[HISS + one-dimensional multiphonon theory with HSE06 coupling] zinc-blende GaAs (F-43m), C on As's site next to a vacancy of Ga, net spin 1 μB at charge -1 and 2 μB at charge -2, in a metastable form at charge -1 (remark: may be a broken-symmetry spin state; the pair isn't bound at some charges; the carrier changes its orbital on the way; from an extrapolated curve; near or past the s-wave limit, so it only shows fast capture; such values missed their lab check badly, and real capture can be far faster): direct multiphonon capture cross-section at 300 K (hole capture at charge -2) = 8.1e-14 cm²
[DD-r2SCAN + one-dimensional multiphonon theory with HSE06 coupling] baddeleyite-type HfO2, nitrogen–nitrogen complex (N_O–N_O), O sites: CN = 4 to Hf, d_avg = 2.20 Å, and CN = 4 to Hf, d_avg = 2.20 Å, M = 1 μB (q = -1), 0 μB (q = -2), metastable at q = -2 (remark: one charge is never the lowest (negative U); the pair isn't bound at some charges; the host also self-traps holes; from an extrapolated curve; other routes probably dominate; depends on where the coupling is taken; such values missed their lab check badly, and real capture can be far faster): direct multiphonon capture cross-section at 300 K (hole capture at charge -2) = 3e-22 cm²
[DD-r2SCAN + one-dimensional multiphonon theory with HSE06 coupling] beta-Ga2O3 (C2/m), Zr on Ga's site next to a vacancy of Ga, on the Ga site with 4 O neighbours at a mean 1.84 Å and the Ga site with 4 O neighbours at a mean 1.84 Å, net spin 2 μB at charge +2 and 1 μB at charge +1 (remark: the same atoms are lower as another defect; one charge is never the lowest (negative U); the pair isn't bound at some charges; the carrier changes its orbital on the way; one vibration describes it poorly; from an extrapolated curve; other routes probably dominate; such values missed their lab check badly, and real capture can be far faster): direct multiphonon capture cross-section at 300 K (electron capture at charge +2) = 4.4e-18 cm²
[HISS + one-dimensional multiphonon theory with HSE06 coupling] diamond-cubic Ge (Fd-3m), B on Ge's site next to a vacancy of Ge, net spin 1 μB at charge -2 and 0 μB at charge -3 (remark: the pair isn't bound at some charges; other routes probably dominate; such values missed their lab check badly, and real capture can be far faster): direct multiphonon capture cross-section at 300 K (electron capture at charge -2) = 1.1e-16 cm²
[r2SCAN + one-dimensional multiphonon theory with HSE06 coupling] InGaZnO4 (P2/m), Hf on In's site next to a vacancy of Ga, with its cations ordered, on the In site with 6 O neighbours at a mean 2.19 Å, net spin 1 μB at charge -1 and 0 μB at charge -2 (remark: from an extrapolated curve; near or past the s-wave limit, so it only shows fast capture; such values missed their lab check badly, and real capture can be far faster): direct multiphonon capture cross-section at 300 K (hole capture at charge -2) = 2.3e-14 cm²
[r2SCAN + one-dimensional multiphonon theory with HSE06 coupling] 4H-SiC, fluorine–silicon complex (F_i–Si_C), at the h site of C, total magnetic moment 1 μ_B for q = 0 and 0 μ_B for q = -1 (remark: one charge is never the lowest (negative U); such values missed their lab check badly, and real capture can be far faster): direct multiphonon capture cross-section at 300 K (electron capture at charge 0) = 2.7e-19 cm²
[HSE06 + one-dimensional multiphonon theory] h-BN, nitrogen-on-boron antisite defect, net magnetization 0 μB (q = 0), 1 μB (q = -1) (remark: a lower electronic state was found; the same atoms are lower as another defect; one vibration describes it poorly; such values missed their lab check badly, and real capture can be far faster): direct multiphonon capture cross-section at 300 K (electron capture at charge 0) = 1.5e-23 cm², direct multiphonon capture cross-section at 450 K (electron capture at charge 0) = 4.1e-21 cm², direct multiphonon capture coefficient at 300 K (electron capture at charge 0) = 1.6e-16 cm³/s, activation energy of the capture cross-section near 300 K (electron capture at charge 0) = 0.41 eV
[HISS + one-dimensional multiphonon theory with HSE06 coupling] A-La2O3, substitutional titanium impurity at the lanthanum site, net magnetization 0 μB (q = +1), 1 μB (q = 0) (remark: such values missed their lab check badly, and real capture can be far faster): direct multiphonon capture cross-section at 300 K (electron capture at charge +1) = 1.9e-14 cm²